DFT results

Pb3SnTe4 [Cmmm] | PET-OMat-S (machine-learned potential) | volume: 35 Å³ per atom
intermetallic AgCu2Sn [#187] | PET-OMat-S (machine-learned potential) | shear modulus (Hill average): 13.50 GPa | Young's modulus (Hill average): 38.47 GPa | elastic constant C11: 87.74 GPa | elastic constant C12: 80.61 GPa | elastic constant C13: 78.31 GPa | elastic constant C33: 138.6 GPa